DFT results

Calculations on In3ScO6 (indium scandium oxide) (R3) with optB88-vdW yield a formation energy of -2.29 eV/atom.
With DFT-PBEsol, we obtain for a (100)-oriented tetragonal yttrium oxide fluoride surface (7.6 Å slab) an electron affinity (EA) of 1.31 eV.